Computed values

Compound; Space group; Functional; Remark; Result
K₂YGaBr₆; R3; r²SCAN; -; E_g (r2SCAN, no SOC) 3.50 eV
Na₃PaU₂Se₆; C2/m; r2SCAN+rVV10; -; largest sphere-integrated spin magnetisation 2.63 Bohr magnetons
Ag3ReI2Br6; C2/m; r2SCAN+rVV10; -; "μ_0M 0.068 T; spin polarization at E_F 97 %"
Zr₆ZnS₂; Pnnm; r²SCAN; -; density of states at the Fermi level 0.69 per eV per atom
BaCa₂MoN₄; Pmn2₁; r²SCAN; -; "electron effective mass along [010] 1.3 m₀; conduction-band effective mass along c 1.7 m₀; m_e* along a 5.3 m₀"
TaFeCoSn; F-43m; r²SCAN; -; "occupation n_5s per Sn atom 1.3; Sn 5s-band center vs. E_F (occupied states) -9.06 eV; occupation n_5p per Sn atom 3.1; Sn 5p-band center vs. E_F (occupied states) -4.28 eV"
Hf₂ZrIrN; Cmcm; r²SCAN; -; "C_abs/V of a small sphere in water (400–700 nm) 16 μm²/μm³; C_abs/V of a small sphere in water (700–1350 nm) 4.8 μm²/μm³"
Ni₂Cu₃Al₃; P1̄; r²SCAN; -; worst-axis resistivity scaling figure of merit ρ_0 × λ 13.1 ×10⁻¹⁶ Ω m²
AgCo₂F₆; P1̄; HSE06; -; computed band-gap energy 0.77 eV
Ir2ZnAl; P4/mmm; r²SCAN; -; "rigidity modulus 124 GPa; Young's modulus 318 GPa; Poisson's ratio (μ) 0.28; volumetric mass density 14.7 g/cm³; bulk modulus 243 GPa; A^U 0.09"
Cu₃Se₈; R3̄; r²SCAN; -; "reflectance at 450 nm 37 %; reflectance at 550 nm 26 %; reflectance at 633 nm 21 %; reflectance at 650 nm 23 %"
HfTiAsP; P3̄m1; r²SCAN; -; "C_abs/V of a small sphere in water (400–700 nm) 14 μm²/μm³; C_abs/V of a small sphere in water (700–1350 nm) 5.5 μm²/μm³"
In₂Nb₃S₆; R32; r2SCAN+rVV10; -; "occupation n_5s per In atom 1.6; In 5s-band center vs. E_F (occupied states) -3.66 eV; occupation n_5p per In atom 1.2; occupation n_4d per Nb atom 4.1; occupation n_3p per S atom 4.4; S 3p-band center vs. E_F (occupied states) -3.72 eV"
CsAmSe2; R-3m; HSE06; -; computed smallest direct band-gap energy E_g,dir 1.66 eV
Cu₄O(PO₄)₂; P1̄; r²SCAN; -; "C24 10.4 GPa; C25 -3.1 GPa; C26 -12.4 GPa; C34 7.5 GPa; C35 -12.8 GPa; C36 -3.6 GPa"
Fe4Ge; I4/m; r²SCAN; -; "unscreened Drude plasma frequency ħω_p 5.42 eV; smallest eigenvalue of the unscreened plasma frequency tensor 5.36 eV; lowest plasmon energy ħω_pl 17.63 eV; plasmonic quality factor −ε_1/ε_2 at 633 nm 0.09; fraction of incident sunlight absorbed by an opaque specimen 39 %; VLT (10 nm film) 25 %"
V12WSi3; Pmmm; r²SCAN; -; density of states at the Fermi level 0.93 per eV per atom
VIrSi; P-6m2; r²SCAN; metallic, and in good metals electrons carry most of the heat; "Pugh's ductility index (B/G) 2.38; longitudinal sound velocity 5.48 km/s; speed of sound (transverse waves) 2.84 km/s; average acoustic velocity 3.18 km/s; Debye temperature (Θ_D) 397 K; minimal lattice thermal conductivity (k_min) 1.1 W/mK"
Ag₃Bi₃GeS₈; R3̄m; r²SCAN; -; "Ge 4s-band center vs. VBM (occupied states) -9.79 eV; occupation n_4p per Ge atom 2.1; occupation n_3p per S atom 4.7; S 3p-band center vs. VBM (occupied states) -3.21 eV"
Ni3PS; P21/m; r²SCAN; -; "distance between the nearest nickel and phosphorus atoms 2.22 Å; distance between the nearest nickel and sulfur atoms 2.22 Å"
Mg₂ZnCrN₄; I4̄2m; r2SCAN shifted to the HSE06 gap; -; "real part of the refractive index at 589 nm with the electric field perpendicular to c 2.92; refractive index n_c at 589 nm 2.61"
Ba2AuZn2; C2/m; r²SCAN; -; "color coordinate L* 82; CIELAB red-green coordinate a* 0.00; CIE b* 12; C* (CIELAB color) 12"
Pd₄Cu₄Au₃; Immm; r²SCAN; -; "ε_2^inter(0.5 eV) 61; ε_2^inter(0.75 eV) 24; ε_2^inter(1 eV) 25; ε_2^inter(1.25 eV) 23; ε_2^inter(1.5 eV) 21; ε_2^inter(2 eV) 14"
CH₃CsN₂O; P2₁2₁2₁; r2SCAN+rVV10; -; bulk modulus 24 GPa